First-principles data

HSE06 gives a (101̄1)-oriented surface of BaGa₄O₇ [P6₃/m] (O termination above O and Ga, from the bulk band edges) an E_vac − E_CBM of 2.64 eV.
r²SCAN+U gives a (101)-oriented surface of LiCaUF₈ [I4̄] (F termination above F and F, from the bulk band edges) an E_vac − E_CBM of 6.68 eV.
HSE06 predicts that a (210)-oriented surface of pyrite-type GeN₂ (half a layer of N termination above half a layer of Ge, half a layer of N and N, from the bulk band edges) has an E_vac − E_CBM of 2.44 eV.
r2SCAN gives a (110)-oriented surface of BeCdSi₂P₄ [I4̄] (P termination above BeSi, from the bulk band edges) an E_vac − E_CBM of 4.23 eV.
r2SCAN gives a (001)-oriented surface of Zr₂O(AsO₄)₂ [C2/m] (ZrO₃ termination above OAs, from the bulk band edges) an E_vac − E_CBM of 1.85 eV.
r²SCAN+U+rVV10 predicts that the (10-10) surface of Cs3Cr2Cl9 [P63/mmc] (ending in half a plane of Cs over Cl, from the bulk band edges) has an E_vac − E_CBM of 3.61 eV.
r2SCAN predicts that the (11-1) surface of InNbO4 [P2/c] (ending in O over O and O, from the bulk band edges) has an E_vac − E_CBM of 3.88 eV.
r²SCAN+rVV10 gives a (011)-oriented surface of BaLaBi₂S₆ [P2₁/c] (S termination above S and Bi, from the bulk band edges) an E_vac − E_CBM of 3.59 eV.
HSE06 predicts that a (213̄0)-oriented surface of 4H-zinc sulfide [P6₃mc] (half a layer of Zn₂S₂ termination above ZnS, from the bulk band edges) has an E_vac − E_CBM of 3.33 eV. Experiment gives ZnS (cubic, F-43m) an electron affinity of 3.9 eV (298 K).
r2SCAN gives a (001)-oriented surface of Hf₂Pd₂InSb [I4̄2d] (half a layer of Pd termination above Hf₂InSb, from the bulk band edges) an E_vac − E_CBM of 3.83 eV.
r²SCAN+rVV10 gives the (100) surface of CsSbSe2 [P21/c] (ending in CsSe over Se, from the bulk band edges) an E_vac − E_CBM of 2.67 eV.
r2SCAN predicts that a (112̄0)-oriented surface of Al₂(CN₂)₃ [R3̄c] (CN₄ termination above 2 C, from the bulk band edges) has an E_vac − E_CBM of 4.28 eV.
r2SCAN gives the (110) surface of FeSi64 [P-43m] (ending in 16 Si over 16 Si and 16 Si, from the bulk band edges) an E_vac − E_CBM of 4.74 eV.
HSE06 gives a (223̄)-oriented surface of Ca₂W₃O₈ [Cm] (W₂O₄ (out of Ca₂W₃O₈) termination above Ca₂W₃O₈, from the bulk band edges) an E_vac − E_CBM of 3.44 eV.
r2SCAN predicts that a (112̄0)-oriented surface of Er₃CuSnS₇ [P6₃] (Er termination above Er and 3 S, from the bulk band edges) (remark: 4f levels left out) has an E_vac − E_CBM of 2.67 eV.
r2SCAN gives a (101̄)-oriented surface of SrMgB₂O₅ [P2₁/c] (O termination above half a layer of B₄O₄, O, O and Mg, from the bulk band edges) an E_vac − E_CBM of 1.59 eV.